Si–Sb–Te glass (7 at.% Si, 32 at.% Sb and 61 at.% Te) | r2SCAN+rVV10 (remark: a learned potential made the glass) | average Born effective charge of Sb: 3.36 e | average Born effective charge of Si: 2.17 e | average Born effective charge of Te: -2.01 e
B0.301C0.699:H glass (7 at.% H, 3.063 g/cc) | r2SCAN+rVV10 (remark: a learned potential made the glass; the glass is under strong stress) | average Born effective charge of B: 0.98 e | average Born effective charge of C: -0.42 e | average Born effective charge of H: -0.15 e
amorphous Si35Sr24Ti22Al19 oxide | r2SCAN+rVV10 (remark: a learned potential made the glass) | average Born effective charge of Al: 2.79 e | average Born effective charge of O: -1.87 e | average Born effective charge of Si: 3.22 e | average Born effective charge of Sr: 2.53 e | average Born effective charge of Ti: 3.89 e
Ge–Si–Te–Se glass (6 at.% Ge, 15 at.% Si, 25 at.% Te and 54 at.% Se) | r2SCAN+rVV10 (remark: a learned potential made the glass) | average Born effective charge of Ge: 2.37 e | average Born effective charge of Se: -1.14 e | average Born effective charge of Si: 2.39 e | average Born effective charge of Te: 0.46 e